Computed values

Al3Sb2As (space group No. 63); PET-MAD-S 1.6 (machine-learned potential); volume 22 Å³/atom